Computed values

PBEsol on r2SCAN+rVV10 geometries run on C-for-N substitution at the (213̄0) 180° domain wall of wurtzite-structure AlN, an IDB* with a kink every 2½ cells, whose step moves those kinks, charge -1, one defect per 123 Å² of wall (remark: not checked against measurements; uncorrected for its images' field, which can attract the wall) finished: easier-direction activation barrier for a domain-wall step across the defect = 0.985 eV, energy barrier for the DW to step through the point defect, hard direction of motion = 0.985 eV, highest overall energy barrier for domain-wall motion past the defect in the easier direction = 1.411 eV, overall energy barrier for the domain wall to pass the defect, harder direction = 1.421 eV
ωB97M-V/C-PCM//B3LYP-D4 with no outer waters and a literature proton hydration energy run on formation of [Cu(C₂O₄)(OH)(H₂O)₂]⁻ from aqueous [Cu(C₂O₄)(H₂O)₄] with release of H₂O and H⁺, ligand, in any protonation state: oxalate (remark: the same calculation in ωB97M-V/SMD missed its lab check) finished: acid dissociation constant (pKa) at 25 °C = 7.9
r2SCAN+rVV10 run on bare copper(111), reaction Hf(NMe2)4 → Hf(NMe2)3* + NMe2* (Hf(NMe2)4 = tetrakis(dimethylamido)hafnium) at a full inhibitor layer of ethanol (bound by EtOH → C2H5O* + ½ H2; 4.7 per nm²), less one molecule per cell,, 1.48 nm² cell (remark: not checked against measurements; a product has no bond to the surface, and might desorb; includes a rearrangement of the surface; the inhibitors move aside, over an unknown barrier) finished: reaction energy with the products still adsorbed, referenced to the separated reactants = -1.03 eV
r2SCAN ΔSCF on r2SCAN+rVV10 geometries run on clean (0001) surface of cobalt, surface Co atom (bonded to 9 Co, and to N of the adsorbate; level with the adsorbate-free surface's top heavy atom) beside intact adsorbed pyrrole, coverage 1.19 per nm² (remark: its lab check passed, but had no case like this; its calibration, in a metal, may not carry over; about the mean of a spin-split line) finished: Co 2p3/2 BE (vs. E_F, one-point calibration to experiment) = 778.39 eV
DFT (r2SCAN) run on low-density amorphous InGaZnO₄ (5.53 g/cm³), O atom (bonded to 3 In; 3.75 Å from the defect) at an O vacancy (charge +2; the missing O was bonded to 2 In and 1 Zn; nearest metals Zn at 2.8 Å, In at 2.9 Å, Zn at 3.2 Å, In at 3.3 Å and Ga at 3.6 Å) (remark: such values missed their lab check; a learned potential made the glass) finished: C_Q(¹⁷O) = 4.63 MHz, EFG asymmetry parameter η = 0.39
LC-ωPBE-D3(BJ)/SMD//B3LYP-D4 run on aqueous cleavage of the Si-H bond of Si(SiH3)(CH3)(OH)-H (a cluster model of silicon with carbon) by water, 3 further explicit waters, in pure water, associative path (remark: this method missed its lab check; in ωB97M-V/SMD it lies below a neighboring minimum, so is no barrier from that side) finished: G_rel of the Si–O bond-forming, H-transfer transition state TS1 (25 °C, zero at separated reactants) = 107.0 kJ mol⁻¹
RPBE + defect scattering theory run on Rh (space group No. 225), S in an interstitial position finished: residual resistivity increase per at.% of defects, dilute limit = 3.96 μΩ cm per at.%
hybrid DFT (HSE06) run on zinc blende Ge₀.₅Si₀.₅, As in an interstitial position, with the pure elements as reservoirs (remark: a lower state may be missing; not checked against measurements) finished: formation energy ΔE_f with the Fermi level at the center of the bandgap = 3.97 eV, thermodynamically stable charge state at E_F = E_VBM + E_g/2 = 0.00 e, E_f(q = +1, E_F = E_VBM) = 3.46 eV, E_f(q = 0, E_F = E_VBM) = 3.97 eV, E_f(q = -1, E_F = E_VBM) = 4.75 eV
CCSD(T)//ωB97X-D3(BJ) run on the gas-phase dissociative ionization e⁻ + InH2Et → InH2 + C2H5⁺ + 2 e⁻ (remark: not checked against measurements) finished: thermochemical threshold E_th(0 K) = 10.62 eV
r2SCAN+rVV10//rev-vdW-DF2 run on the reaction Zn(Me-amd)(C2H5)* → Zn(Me-amd)* + C2H5* on Ru(0001), Me-amd: N,N'-dimethylacetamidinate (remark: the same calculation in rev-vdW-DF2 missed its lab check; no saddle, as the path falls straight to the products; a reactant or product has no intact minimum) finished: top of the proposed energy profile, with the gas-phase reactant as the zero of energy = -3.43 eV
transition-state theory with Eckart tunneling on CCSD(T)//ωB97X-D3(BJ) run on gas-phase formation of Hf(SiHCl₂)F₃ and HF from HfF₄ and SiH₂Cl₂ by silylation (remark: not checked against measurements; its basis overbinds saddles with such heavy atoms, so the barrier is probably too low) finished: log10 of the bimolecular rate constant in cm³/(molecule·s) at 100 °C (high-pressure limit) = -42.6, log10 of the bimolecular rate constant in cm³/(molecule·s) at 200 °C (high-pressure limit) = -36.6, log10 of the bimolecular rate constant in cm³/(molecule·s) at 300 °C (high-pressure limit) = -32.6, log10 of the bimolecular rate constant in cm³/(molecule·s) at 400 °C (high-pressure limit) = -29.8
binary-encounter-Bethe (BEB) theory on Hartree-Fock orbitals with an ωB97M-V threshold run on gaseous GeH2(iBu), name: dihydrido(isobutyl)germanium (remark: not checked against measurements) finished: k_iz (Maxwellian, T_e = 2 eV) = 5.5e-16 m³/s, k_iz (Maxwellian, T_e = 3 eV) = 3.6e-15 m³/s, k_iz (Maxwellian, T_e = 5 eV) = 2.1e-14 m³/s, k_iz (Maxwellian, T_e = 10 eV) = 1.1e-13 m³/s
rev-vdW-DF2 run on cyclo[C(CH3)(SiCl2)CHCHCHCH] adsorbed on Sc/Si-terminated ScSi(010) (axes c < a < b) (remark: some starts fell apart, so it may be short-lived) finished: net Bader charge of the adsorbate = -1.07 e, adsorption-induced work function change at a coverage of one adsorbate per 1.16 nm² = 0.62 eV, highest harmonic wavenumber of the adsorbate = 3110 1/cm
r2SCAN+SOC + Boltzmann transport with a constant relaxation time run on L12 InMg₃, r2SCAN structure (remark: the same calculation in r2SCAN missed its lab check on Hall coefficients for a constant mean free path; the mean Hall coefficient's sign depends on the scattering that is assumed) finished: low-field ordinary Hall constant at 295 K (positive if hole-like) = 0.050 ×10⁻¹⁰ m³/C
PBE0-D3(BJ) run on gaseous SnCl4(SMe2) finished: Sn-L bond length (L bound through Cl) = 2.330 Å, Sn-L bond length (L bound through S) = 2.739 Å, IAO charge on the central Sn = 1.22 e, net Bader charge on the Sn center = 2.05 e
r2SCAN+rVV10 run on a 2-atom Ta cluster on TiN(111), with a full layer of O in the places of the next N, lowest flat-lying form (remark: an idealized termination) finished: d_min(Ta-Ta) in the cluster = 2.42 Å, minimum distance to surface O atoms = 1.93 Å, net Bader charge of the cluster = 1.83 e, Σm_Hirshfeld over the cluster atoms (spin only) = 0.7 μ_B, E_adh, frozen free-cluster reference (positive = bound) = 6.33 eV
DFT-PBEsol run on Ni₄YSi (space group No. 65), with the a axis shorter than b (remark: not checked against measurements) finished: EPC constant λ = 0.268, λ_tr (∥ a) = 0.264, λ_tr (∥ b) = 0.276, transport EPC constant λ_tr (c axis) = 0.257, Allen-Dynes logarithmic average phonon frequency = 20.7 meV
PBEsol on rescaled r2SCAN geometries run on RuSi (space group No. 221), unsupported (111) film with a thickness of 0.42 nm, made, 5 atomic layers, both faces Si-terminated, 300 K, current along [1-21] (remark: not checked against measurements) finished: width-normalised ballistic conductance for a chemical potential shift of -0.2 eV = 3.90 G₀/nm, width-normalised ballistic conductance for a chemical potential shift of -0.1 eV = 4.21 G₀/nm, width-normalised ballistic conductance for a chemical potential shift of +0.1 eV = 5.27 G₀/nm, width-normalised ballistic conductance for a chemical potential shift of +0.2 eV = 4.15 G₀/nm
r2SCAN-D4/SMD//B3LYP-D4 with 12 explicit outer waters run on ligand substitution reaction [Ga(H₂O)₆]³⁺ + C₂H₄N₄ → [Ga(C₂H₄N₄)(H₂O)₅]³⁺ + H₂O in water, ligand, in any protonation state: 3-amino-1,2,4-triazole (remark: the same calculation in ωB97M-V/SMD missed its lab check; the method's mean absolute error on like measurements is 1.9 log units) finished: log10 of the association constant at 25 °C = 4.2
transition-state theory on RPBE//r2SCAN+rVV10 run on a-SiO₂ with Si-CH₃ species at an areal density of 4.1 nm⁻², etch step (*O)3Si(CH3) + HF(g) → (*O)2SiF(CH3) + *OH (HF breaking the Si-O back bond), at the Si that starts bonded to O at 1.62, O at 1.64, O at 1.67 and C at 1.85 Å, whose 1.62 Å bond breaks, 1.45 nm² cell (remark: r2SCAN+rVV10 missed its lab check on barriers; may include the release of crowding strain; one patch of a glass that a learned potential made; one site of one small amorphous model) finished: log10 reaction rate (s⁻¹ per free site, from gas, 1 Torr, 25 °C) = -15.2, log10 reaction rate (s⁻¹ per free site, from gas, 1 Torr, 250 °C) = -7.7, log10 reaction rate (s⁻¹ per free site, from gas, 1 Torr, 600 °C) = -3.6, decadic logarithm of the barrier-crossing rate constant in s⁻¹ from the adsorbed state at 25 °C = -8.3
rev-vdW-DF2 run on the sublimation Al2(C12H27O4Si)2(Me)4(s) → Al2(C12H27O4Si)2(Me)4(g) (C12H27O4Si has SMILES CC(C)(C)O[Si]([O-])(OC(C)(C)C)OC(C)(C)C), molecular crystal, space group Pnn2, 2 formula units per primitive cell (remark: this method missed its lab check on differences between like compounds; this functional's sublimation energies depend on the pseudopotentials) finished: static-lattice sublimation energy = 163.8 kJ mol⁻¹, heat of sublimation at 298 K (approximated as static energy − 2RT) = 158.9 kJ mol⁻¹, E(unrelaxed isolated molecule) − E(crystal per molecule) = 171.7 kJ mol⁻¹, molecular relaxation energy (gas-phase minimum minus isolated molecule at its crystal geometry) = -7.9 kJ mol⁻¹
r2SCAN+rVV10 run on Ce-doped antipolar orthorhombic Pbca ZrO₂ with 6.25% of the cation sites occupied by Ce, clamped to the polar phase's (111) plane at +2% biaxial strain, in its own lowest orientation, one quasi-random Zr30Ce2O64 cell (remark: not checked against measurements) finished: energy relative to the polar o-phase (Pca2_1) film = -2.8 meV per formula unit
RPBE run on AlPt (space group No. 198), C in an interstitial position (remark: not checked against measurements; may not be converged with the cell's size) finished: defect formation energy relative to the lowest-energy C site at the Pt-rich limit where a native defect becomes spontaneous = 0.21 eV, defect formation energy relative to the lowest-energy C site at the Al-rich limit where a native defect becomes spontaneous = 0.27 eV, formation energy above that of the most favorable C site, for chemical potentials at the middle of their allowed range = 0.00 eV
rev-vdW-DF2//r2SCAN+rVV10 run on (001)-(2×1) surface of Si, clean away from the reaction site, reaction SiH2* → SiH* + H* (decomposition of an adsorbed fragment; the group's H moves to a surface Si atom that is bonded to its site) bridging neighbouring atoms of two dimers in one row (Si and Si), 2.36 nm² cell (remark: r2SCAN+rVV10 missed its lab check on barriers; the reference surface relaxed to a lower form) finished: activation barrier = 0.75 eV, reverse activation energy = 0.77 eV